Calculated properties

1. the reaction SiH3N(CH3)2* → N(CH3)2* + SiH3* on Si-terminated MnP-type RhSi(011) (axes b < a < c) precovered with 10.1 F per nm², 1.58 nm² cell: RPBE//rev-vdW-DF2 (remark: the layer has a lower arrangement that the search missed; the barrier may be far too high, as the path may not begin at the reactant's lowest pose; the surface itself rearranges; counts from the reactant's rearranged layer; the top may be too high, as its layer is in a higher form than the reactant's; may include a further rebuilding of the surface; only an estimate, as no saddle converged; it binds differently on the clean surface; further bonds break past the saddle) transition-state destabilization relative to the clean surface, both energies referenced to the gas (positive = less stable) 0.53 eV
2. HCOOH(ads) → CHOH(ads) + O(ads) on Mo(321) at an I precoverage of 5.4 nm⁻², cell cross-section 1.11 nm^2: harmonic transition-state theory on RPBE//rev-vdW-DF2 (remark: the layer rearranges into a higher form than its reference, and a lower one may exist; any barrier to entering the layer is left out) log10 of the probability of reaction per impinging gas molecule at 300 °C, provided the layer does not block it -13.8
3. amorphous InGaO_x (In/Ga = 1/1), In atom (bonded to 7 O; 3.31 Å from the defect) at an O vacancy (charge +2; the missing O was bonded to 2 In and 1 Ga; nearest metals In at 1.9 Å, In at 2.3 Å, Ga at 2.6 Å, Ga at 3.1 Å and In at 3.2 Å): r2SCAN (remark: such values missed their lab check, which had only other elements; a learned potential made the glass) ¹¹⁵In C_Q -100 MHz, quadrupolar asymmetry parameter ηQ 0.48
4. alpha-alumina (R3̄c, rhombohedral), vacancy–Hf defect pair (V_Al–Hf_Al), charge +2, spin 2, about C1 symmetry, nucleus: Al with 6 O at 1.82 to 1.95 Å, 1.95 Å from the atom with the most spin, mean of 2 alike: PBEsol on HSE06 geometries (remark: the ground state is unsure; the isotropic part lacks core polarization) isotropic component of the aluminum-27 hyperfine interaction -7.52 MHz, axial part b of the aluminum-27 hyperfine interaction (A∥ = A_iso + 2b) -0.30 MHz
5. wurtzite aluminum nitride, Mg–Ga defect pair (Mg_Al–Ga_Al), charge 0, spin 1/2, about Cs symmetry, nucleus: Al with 4 N at 1.87 to 1.90 Å, 1.9 Å from the atom with the most spin, mean of 2 alike: HSE06 (remark: the isotropic part lacks core polarization) principal ²⁷Al hyperfine coupling of smallest magnitude -23.9 MHz, intermediate-magnitude principal component of A(²⁷Al) -26.5 MHz, aluminum-27 A-tensor principal value with the largest magnitude -27.5 MHz
6. amorphous HfO2 with 6.7 F per nm², surface Hf atom (bonded to 3 O and 3 F, and to F of the adsorbate; 2.7 Å below the adsorbate-free surface's top heavy atom) beside intact adsorbed HF, coverage 0.84 per nm²: PBEsol ΔSCF on r²SCAN+rVV10 geometries (remark: its lab check passed, but had no case like this; one small patch, and a learned potential made the glass; the surface is metastable, as it has a lower form; at best metastable, as a reacted form is lower; a bond of the surface opens; less sure for a transition metal in a compound) Hf 4f7/2 core-level shift with respect to the substrate line 0.76 eV
7. amorphous Ga-Zn oxide (Ga:Zn = 1:2), Zn atom (bonded to 4 O; 3.62 Å from the defect) at interstitial H (charge -1; as a hydroxyl; nearest metals Ga at 2.4 Å, Zn at 2.4 Å, Zn at 2.5 Å, Zn at 2.6 Å and Zn at 2.7 Å): r2SCAN (remark: such values missed their lab check; a learned potential made the glass; metals trap two of the electrons, and in HSE06 such forms are almost never as stable as charge +1; the sign means little, as η is near 1) ⁶⁷Zn C_Q -12.5 MHz, quadrupolar asymmetry parameter ηQ 0.96
8. wurtzite gallium nitride (P6₃mc, hexagonal), Ca–Ca defect pair (Ca_Ga–Ca_Ga), charge -1, spin 1/2, about Cs symmetry, nucleus: Ga with 4 N at 1.94 to 1.95 Å, 4.49 Å from the atom with the most spin, mean of 2 alike: DD-PBE0 on HSE06 geometries (remark: the isotropic part lacks core polarization) Fermi contact term for ⁶⁹Ga -3.40 MHz, dipolar hyperfine coupling T(⁶⁹Ga) (A∥ = A_iso + 2T) 0.26 MHz